DFT results

PBE+D3 gives a two-dimensional crystal of BiSbTe3 (bilayer, 0° twist, Te over deeper-lying Te) a calculated smallest direct gap of 0.496 eV. HSE06@PBE predicts that a sheet of BiSbSeTe2 (two layers, parallel, Te over Bi) has a calculated smallest direct gap of 0.822 eV. HSE06@PBE predicts that a two-dimensional crystal of Bi2Te2S has a calculated smallest direct gap of 1.713 eV. HSEsol predicts that a two-dimensional crystal of GaS (bilayer, one layer rotated by 180°, S directly above S) has a calculated smallest direct gap of 3.259 eV. r2SCAN+D3(BJ) gives a two-dimensional crystal of InTe (parallel-stacked bilayer with Te in the hollow position) a calculated smallest direct gap of 1.459 eV. HSE03 gives a two-dimensional crystal of CdCl2 a calculated smallest direct gap of 5.135 eV. r2SCAN+rVV10 predicts that a sheet of WSTe (two layers, parallel, S over W) has a calculated smallest direct gap of 0.609 eV. PBE0@PBE gives a sheet of InGaSeTe (two layers, turned 180°, Se over In) a calculated smallest direct gap of 1.454 eV. DFT-LDA predicts that a sheet of ZrS2 (two layers, parallel, S over a deeper S) has a calculated smallest direct gap of 1.517 eV. HSE predicts that a two-dimensional crystal of InS (double layer, 180° relative rotation, S facing a hollow of the other layer) has a calculated smallest direct gap of 2.221 eV. DFT-LDA predicts that a two-dimensional crystal of PtSSe has a calculated smallest direct gap of 1.575 eV. HSE06@PBE gives a two-dimensional crystal of SiSSe (double layer, interlayer rotation 180°, Se at the Si top site) a calculated smallest direct gap of 1.909 eV. HSEsol gives a two-dimensional crystal of BiAsSe2Te (bilayer, 0° twist, Te atop Se) a calculated smallest direct gap of 1.023 eV. HSE06@PBE predicts that a two-dimensional crystal of PbBr2 (parallel bilayer, Br-on-Br stacking) has a calculated smallest direct gap of 3.739 eV. GGA-PBEsol gives a sheet of ScSbSe2Te a calculated smallest direct gap of 0.554 eV. r²SCAN gives a two-dimensional crystal of MoTe2 (double layer, 180° relative rotation, Te facing a hollow of the other layer) a calculated smallest direct gap of 1.155 eV. LDA (VWN) predicts that a sheet of InGaSe2 (two layers, turned 180°, Se over Se) has a calculated smallest direct gap of 1.153 eV. HSE06@PBE gives a sheet of InGaTe2 a calculated smallest direct gap of 2.018 eV. HSE06@PBE predicts that a two-dimensional crystal of GeBi2Te4 (bilayer, 0° twist, Te over deeper-lying Te) has a calculated smallest direct gap of 0.960 eV. r2SCAN+rVV10 predicts that a sheet of Bi2Te3 has a calculated smallest direct gap of 1.518 eV. r2SCAN+D3(BJ) predicts that a two-dimensional crystal of ordered In0.5Ga0.5S (parallel bilayer, S-on-S stacking) has a calculated smallest direct gap of 2.009 eV. HSEsol predicts that a two-dimensional crystal of GaTe (double layer, 180° relative rotation, Te facing a hollow of the other layer) has a calculated smallest direct gap of 1.793 eV. PBE+D3(BJ) predicts that a two-dimensional crystal of PtS2 (two monolayers stacked with a 180° twist, sulfur above deeper-lying sulfur) has a calculated smallest direct gap of 1.405 eV. PBE0@PBE predicts that a sheet of SnBiSbS4 (two layers, turned 180°, S over a deeper S) has a calculated smallest direct gap of 1.521 eV.